| compound | space group | case | method | result |
|---|---|---|---|---|
| GaZn2Ir3 | Cmmm | (010) facet, thickness t = 19.1 Å | OFR2 | mean density of states in a window of roughly ±0.2 eV centred on E_F 0.522 states/eV per atom |
| ZnCuPdCa | R3m | - | r2SCAN meta-GGA | mean density of states in a window of roughly ±0.2 eV centred on E_F 0.391 states/eV per atom; average v_F 8.006 10⁵ m/s |
| GaPtCoTi | - | (100)-oriented film, thickness of about 10 Å, with substitution of the outermost Ga by In | r2SCAN meta-GGA | mean density of states in a window of roughly ±0.2 eV centred on E_F 0.660 states/eV per atom |
| CuInGa3 | P21/m | - | r2SCAN meta-GGA | mean density of states in a window of roughly ±0.2 eV centred on E_F 0.301 states/eV per atom |